Computed values

TiGeN2O (space group Cc), +0.75% shear strain between [001] and [100] | WC (remark: doubtful) | effective mass of electrons: 2.16 m_e
tetragonal SbAlO3 (space group P4mm, tetragonal), under 2 GPa pressure | LDA | effective mass of electrons: 0.32 m_e
calcite-type ZnCO3 | GLLB-SC | effective mass of electrons: 0.71 m_e
monoclinic W4S7Te (space group Cm, monoclinic), uniaxial [100] strain of -0.8% | PBE+D3(BJ) | effective mass of electrons: 0.53 m_e
hexagonal MgTe (space group P63mc, hexagonal), under 1.5 GPa pressure | r2SCAN | effective mass of electrons: 0.20 m_e
trigonal Se | r2SCAN | effective mass of electrons: 0.29 m_e
cubic Ba2HfZrO6 (space group Fm-3m, cubic), under biaxial strain of -3% in the (001) plane | RPBE | effective mass of electrons: 0.47 m_e
tetragonal BaTiO3 (space group P4mm), -0.5% uniaxial strain along [100] | r2SCAN | effective mass of electrons: 0.67 m_e [experiment: unstrained BaTiO3 (P4mm): electron mass = 6.5 m_e]
orthorhombic AgCd2GaS4 (space group Pmn21, orthorhombic) | PBEsol | effective mass of electrons: 0.13 m_e
CaBi2SnO6 (space group R-3), +1.5% biaxial strain in the (0001) plane, other dimensions held | PBE+D3(BJ) | effective mass of electrons: 0.56 m_e
orthorhombic Ba3HfZr2O9 (space group Cmmm, orthorhombic) | LDA | effective mass of electrons: 0.47 m_e
WMo3S6Se2 (space group Cm), +4.5% biaxial strain in the (100) plane, other dimensions held | r²SCAN+D3(BJ) (remark: doubtful: the gap is so narrow that the bands may be inverted) | effective mass of electrons: 0.58 m_e
Mg2GeO4 (space group P-3m1) | r²SCAN+D3(BJ) | effective mass of electrons: 0.40 m_e
tetragonal BaCaHfTiO6 (space group I-4, tetragonal) | LDA | effective mass of electrons: 1.77 m_e
trigonal Ga4SeS3 (space group P3m1, trigonal) | PBE | effective mass of electrons: 0.17 m_e
hexagonal MoSSe (space group P-6m2, hexagonal), uniaxial [11-20] strain of -1% | LDA (remark: doubtful) | effective mass of electrons: 0.51 m_e
rhombohedral GeBiSbSe4 (space group R3m, rhombohedral) | rVV10 (remark: doubtful) | effective mass of electrons: 0.17 m_e
monoclinic Zn2InAl3O8 (space group Cm, monoclinic), uniaxial [100] strain of +2% | PBE | effective mass of electrons: 0.28 m_e
trigonal ZnCdHgSe3 (space group P3m1, trigonal) | r²SCAN+SOC | effective mass of electrons: 0.05 m_e
Mo2S2SeTe (space group P3m1), -0.5% biaxial strain in the (0001) plane | PBE+rVV10L | effective mass of electrons: 0.65 m_e
monoclinic Zn2TiSnO6 (space group C2/m, monoclinic) | PBEsol | effective mass of electrons: 0.36 m_e
monoclinic SnSi5Ge6 (space group Cm, monoclinic) | GFN1-xTB (tight binding) (remark: doubtful) | effective mass of electrons: 0.31 m_e
orthorhombic BaTeSe (space group Fmmm, orthorhombic) | PBEsol | effective mass of electrons: 0.35 m_e
rhombohedral KInS2 (space group R-3m, rhombohedral), under biaxial strain of +1.5% in the (0001) plane | PBE | effective mass of electrons: 0.22 m_e
monoclinic NiPS3 (space group C2/m, monoclinic), +6.75% [100]/[010] shear strain | PBE+D3(BJ) (remark: doubtful: the k-points may have missed a band edge, or a crossing of bands) | effective mass of electrons: 1.29 m_e
orthorhombic HfGeO4 (space group Cmmm, orthorhombic) | r2SCAN | effective mass of electrons: 0.37 m_e
monoclinic TaVO5 (space group Pm, monoclinic) | PBE (remark: doubtful) | effective mass of electrons: 1.21 m_e
monoclinic Sn2GeSi3N8 (space group Pm, monoclinic), under biaxial strain of +2.25% in the (001) plane | revPBE+D3(BJ) | effective mass of electrons: 0.32 m_e
orthorhombic Sn3SiO8 (space group Cmmm, orthorhombic), uniaxial [001] strain of +2% | GLLB-SC | effective mass of electrons: 0.25 m_e
monoclinic InGaAlP3 (space group Cm, monoclinic), uniaxial [010] strain of +0.5% | PBE+D3(BJ) | effective mass of electrons: 0.37 m_e
orthorhombic Sr2HfTiO6 (space group Pmm2, orthorhombic), biaxially strained by +3% in the (010) plane, cell otherwise fixed | PBEsol | effective mass of electrons: 0.89 m_e
tetragonal Pb2TiHfO6 (space group P4/mmm, tetragonal) | PBE | effective mass of electrons: 0.78 m_e